Task: estimate the r²SCAN, static, by perturbation theory result for aluminum oxyhydroxide (AlO(OH)) in Pmn2₁.
Answer: static d for like polarisations in the best direction 0.83 pm/V and powder's static d 0.49 pm/V

Task: estimate the r²SCAN, with independent particles result for Sc₃AlO in Pm3̄m.
Answer: film's extinction coefficient k at 365 nm 2.21 and film's refractive index n at 365 nm 1.78

Task: estimate the AMSET (on r²SCAN's bands) result for perovskite yttrium scandate.
Answer: mobility of electrons in the photodiode 4.6 cm²/(V s) and mobility of holes in the photodiode 13.1 cm²/(V s)

Q: What does r²SCAN+rVV10 give for Ga₅As₃Te₃ in Pmm2?
A: The net magnetic moment is 0.0 μB per atom.

Task: estimate the Boltzmann equation in r²SCAN+U result for BaCu₂O₃ in Cmmm (remark: without scattering by spins).
Answer: ratio of the best direction's lattice thermal conductivity to the worst's at 300 K by the Boltzmann equation in r2SCAN+U 2.46, lattice thermal conductivity in its worst direction at 300 K by the Boltzmann equation in r2SCAN+U 3.72 W/(m K) and mean lattice thermal conductivity in r2SCAN+U at 300 K 6.75 W/(m K)

Q: What does revTPSS give for CaNi₃ in R3̄m?
A: The density is 6.45 g/cm³ and the states at Fermi level is 0.70 per eV per atom.

Q: What does r²SCAN's bands fitted to HSE06's (with spin-orbit coupling) give for alpha-potassium nitrate in Pnma?
A: The band gap of the bands used, in HSE06 with spin-orbit coupling is 4.96 eV.

Task: estimate the r²SCAN+rVV10 result for the (101̄1) facet of beta-molybdenum diboride.
Answer: surface energy 3.2 J/m²

Task: estimate the r2SCAN result for Sc₃Rh₄Cu in P4/mmm.
Answer: formation energy -0.8 eV per atom

Q: What does r²SCAN+DMFT at 600 K give for CaRuO3 in Pnma?
A: The resistivity's change with a tenth of the assumed scattering rate is 18 % and the paramagnet's electronic thermal conductivity at 600 K by DMFT is 4.0 W/(m K).

Task: estimate the r²SCAN, from the Fermi surface result for Sc₂Co₃Si in P6₃/mmc.
Answer: mean plasma frequency 2.14 eV

Q: What does r2SCAN give for V₆MnSi in Pm3̄?
A: The shear modulus is 106 GPa and the Young's modulus is 264 GPa.

Q: What does r2SCAN give for LiMgAlMo₃O₁₂ in P1̄?
A: The lattice thermal conductivity in its best direction at 300 K by the Boltzmann equation in r2SCAN is 1.89 W/(m K).

Task: estimate the DD-RSH-CAM with spin-orbit coupling result for CaZn2Se3 in Cc.
Answer: computed band gap 3.4 eV

Task: estimate the r2SCAN result for molybdenum (Mo) in Im3̄m.
Answer: ratio of the second-greatest to the greatest of the three principal plasma energies 1, share of sunlight that a flat surface absorbs 34 %, transmittance of daylight through a film 200 nm thick 0.00 %, plasmonic quality −ε1/ε2 at 555 nm 0.00, reflectance at 555 nm 59 % and contrast of the reflectance between polarisations at 555 nm 0 points

Task: estimate the DD-r²SCANH result for marcasite-type FeP2 in Pnnm.
Answer: excess of the least direct gap over the band gap by DD-r2SCANH 0.26 eV

Task: estimate the r2SCAN result for MnCoCuGe2 in P3m1.
Answer: bulk modulus 126 GPa

Task: estimate the r²SCANh result for Mg30CdZnO32 in P4/mmm.
Answer: formation energy -2.9 eV per atom

Q: What does r²SCAN+rVV10 give for ZnHPO₄·H₂O in P1̄?
A: The volume is 9 Å³ per atom.

Q: What does Boltzmann equation in r²SCAN+U give for KZrVF₇ in Pnna?
A: The share of the lattice thermal conductivity that is tunnelling between modes at 300 K by the Boltzmann equation in r2SCAN+U is 55.12 % and the mean width of the phonons, as a share of their frequency, in r2SCAN+U at 300 K is 6.7 %.

Task: estimate the r²SCAN, from the optical spectrum result for Hf₄CoGa in F4̄3m.
Answer: plasma energy of the free electrons 1.45 eV

Task: estimate the Boltzmann equation in r²SCAN+U result for GeV2O6 in P-1.
Answer: share of the lattice thermal conductivity that is tunnelling between modes at 300 K by the Boltzmann equation in r2SCAN+U 3.00 % and mean width of the phonons, as a share of their frequency, in r2SCAN+U at 300 K 1.9 %

Q: What does r²SCAN, by a search for non-collinear orders give for mullite-type BiMn₂O₅?
A: The net moment with spins free to turn is 0.00 μB per formula unit.

Task: estimate the r2SCAN result for Sc₂SiSe in Cmcm.
Answer: density 4.27 g/cm³, energy above competing phases 4 meV/atom, cohesive energy 5.18 eV/atom and states at Fermi level 0.44 per eV per atom

Task: estimate the r²SCAN's bands fitted to HSE06's (with spin-orbit coupling) result for Cu₂HgSiTeS₃ in Cm.
Answer: band gap of the bands used, in HSE06 with spin-orbit coupling 1.21 eV

Q: What does Boltzmann equation in r²SCAN+rVV10 give for Sr₃SbBO₃ in P6₃/mmc?
A: The share of the lattice thermal conductivity that is tunnelling between modes at 300 K by the Boltzmann equation in r2SCAN is 4.13 %, the ratio of the best direction's lattice thermal conductivity to the worst's at 300 K by the Boltzmann equation in r2SCAN is 1.05, the lattice thermal conductivity in its worst direction at 300 K by the Boltzmann equation in r2SCAN is 3.18 W/(m K), the mean width of the phonons, as a share of their frequency, at 300 K by the Boltzmann equation in r2SCAN is 1.87 % and the mean lattice thermal conductivity at 300 K by the Boltzmann equation in r2SCAN is 3.28 W/(m K).

Q: What does r2SCAN give for Mg6Ge2Si in Immm?
A: The volume is 21 Å³ per atom.

Task: estimate the HSE06 result for tetraindium triselenide (In₄Se₃) in Pnnm.
Answer: computed band gap 0.8 eV
As measured, In4Se3 (Pnnm) has a band gap of 0.65 eV (approximate).

Task: estimate the evGW0 result for CaAlSiO₄F in C2/c.
Answer: computed band gap 9.2 eV

Q: What does r2SCAN give for the (010) facet of Ba₄InTaO₈ in Cmmm?
A: The surface energy is 0.6 J/m².

Task: estimate the HSE06 result for YGa₃N₄ in Cm.
Answer: computed band gap 2.5 eV

Task: estimate the r2SCAN result for SrCu₉Ge₄ in I4/mcm.
Answer: net magnetic moment 0.0 μB per atom